Calculated properties

stibnite Sb2S3 (space group Pnma), -1.5% biaxial strain in the (100) plane by MACE-MPA-0+D3(BJ) (machine-learned potential) → energy difference ΔE with respect to the unstrained lattice 2.829 meV/atom, half-trace of the in-plane stress tensor (compression negative) -1.303 GPa
silver(II) hexafluoroantimonate (AgSb2F12) (space group No. 2), -0.8% isotropic strain within the (001) plane by r2SCAN+D3(BJ) → energy difference ΔE with respect to the unstrained lattice 0.251 meV/atom, half-trace of the in-plane stress tensor (compression negative) -0.284 GPa
beta-molybdenum disilicide, -0.8% isotropic strain within the (10-10) plane by PBEsol → energy difference ΔE with respect to the unstrained lattice 2.894 meV/atom, half-trace of the in-plane stress tensor (compression negative) -4.259 GPa
double perovskite strontium aluminum niobate, -1.5% isotropic strain within the (001) plane by PBEsol → energy difference ΔE with respect to the unstrained lattice 6.227 meV/atom, half-trace of the in-plane stress tensor (compression negative) -5.728 GPa
ordered Ba0.75Sr0.25NiO2 (space group No. 44), under uniaxial strain of +1% in the [001] direction, other dimensions fixed by rigid-ion Morse (force field) (remark: doubtful: it relaxed to a cell whose proportions differ from the given one's by over 8%) → energy difference ΔE with respect to the unstrained lattice 0.499 meV/atom, applied uniaxial stress (σ > 0 for tension) 0.945 GPa
Bi1 Br1 Ca1 Se2 (space group No. 12), -1.5% isotropic strain within the (001) plane by MACE-MPA-0+D3(BJ) (machine-learned potential) → energy difference ΔE with respect to the unstrained lattice 2.880 meV/atom, half-trace of the in-plane stress tensor (compression negative) -1.076 GPa
Fe2 O9 Ru1 Sr3 (space group No. 164), +0.5% isotropic strain within the (11-20) plane by PET-OMat-S (machine-learned potential) → energy difference ΔE with respect to the unstrained lattice 0.484 meV/atom, half-trace of the in-plane stress tensor (compression negative) 1.231 GPa
Ca1 O6 P1 Pd1 (space group No. 149), -1.2% isotropic strain within the (0001) plane by PBEsol → energy difference ΔE with respect to the unstrained lattice 3.607 meV/atom, half-trace of the in-plane stress tensor (compression negative) -4.238 GPa
Sn1 Ti2 (space group No. 194), +3% strain applied along the [11-20] axis by PET-MAD-S 1.6 (machine-learned potential) → energy difference ΔE with respect to the unstrained lattice 7.603 meV/atom, applied uniaxial stress (σ > 0 for tension) 4.464 GPa
In6 O12 W1 (space group No. 148), +1.6% isotropic strain within the (10-10) plane by MACE-MPA-0 (machine-learned potential) → energy difference ΔE with respect to the unstrained lattice 4.467 meV/atom, half-trace of the in-plane stress tensor (compression negative) 3.374 GPa
Zr2CoNiSi2 (space group C2/m), +1.5% uniaxial strain along [100] by PET-OMat-S (machine-learned potential) → energy difference ΔE with respect to the unstrained lattice 2.256 meV/atom, applied uniaxial stress (σ > 0 for tension) 3.268 GPa
Ti3Al (space group P63/mmc), -2.4% biaxial strain in the (10-10) plane by EAM (force field) → energy difference ΔE with respect to the unstrained lattice 14.44 meV/atom, half-trace of the in-plane stress tensor (compression negative) -5.768 GPa
HgZnSSe (space group R3m), +3% biaxial strain in the (0001) plane, other dimensions held by Stillinger-Weber (force field) → energy difference ΔE with respect to the unstrained lattice 20.36 meV/atom, half-trace of the in-plane stress tensor (compression negative) 4.409 GPa
Cu1 Nb13 O33 (space group No. 12), (100) biaxial strain, ε∥ = +4.5%, ε⊥ = 0 by PBEsol → energy difference ΔE with respect to the unstrained lattice 60.19 meV/atom, half-trace of the in-plane stress tensor (compression negative) 12.86 GPa
ordered In0.75Ga0.25As0.5Sb0.5 (space group No. 25), -1.5% isotropic strain within the (001) plane by PBEsol → energy difference ΔE with respect to the unstrained lattice 3.079 meV/atom, half-trace of the in-plane stress tensor (compression negative) -1.101 GPa
zirconium pentatelluride (ZrTe5) (space group No. 63), +2.25% [001]/[010] shear strain by MACE-MPA-0+D3(BJ) (machine-learned potential) → energy difference ΔE with respect to the unstrained lattice 0.121 meV/atom, tangential stress 0.062 GPa
Br1 Cl2 Rb1 (space group No. 166), +2% isotropic strain within the (0001) plane by PBEsol → energy difference ΔE with respect to the unstrained lattice 1.006 meV/atom, half-trace of the in-plane stress tensor (compression negative) 0.547 GPa
Cu3 Ti2 (space group No. 139), +2.25% [001]/[100] shear strain by EAM (force field) → energy difference ΔE with respect to the unstrained lattice 1.795 meV/atom, tangential stress 1.815 GPa
Na2 Sb2 Th1 (space group No. 164), +0.75% [1-100]/[11-20] shear strain by SevenNet-0 (machine-learned potential) → energy difference ΔE with respect to the unstrained lattice 0.072 meV/atom, tangential stress 0.096 GPa
Ag2 Ca1 Ge2 (space group No. 139), +4.5% isotropic strain within the (001) plane by PET-OMAD-S (machine-learned potential) → energy difference ΔE with respect to the unstrained lattice 20.00 meV/atom, half-trace of the in-plane stress tensor (compression negative) 3.464 GPa
LiMgCu12Al2 (space group Imm2), +1.6% biaxial strain in the (010) plane by PET-OMat-S (machine-learned potential) → energy difference ΔE with respect to the unstrained lattice 4.164 meV/atom, half-trace of the in-plane stress tensor (compression negative) 3.260 GPa
In3GaTeS3 (space group Pm), -1% biaxial strain in the (001) plane by PBEsol → energy difference ΔE with respect to the unstrained lattice 1.151 meV/atom, half-trace of the in-plane stress tensor (compression negative) -0.696 GPa
ordered Ga0.75Al0.125In0.125As0.875Sb0.125 (space group No. 8), -1.5% strain applied along the [001] axis by PET-OMat-S (machine-learned potential) → energy difference ΔE with respect to the unstrained lattice 1.560 meV/atom, applied uniaxial stress (σ > 0 for tension) -1.334 GPa
Ir1 Mn4 Ta5 (space group No. 123), +2.4% strain applied along the [110] axis by r2SCAN → energy difference ΔE with respect to the unstrained lattice 5.122 meV/atom, applied uniaxial stress (σ > 0 for tension) 4.726 GPa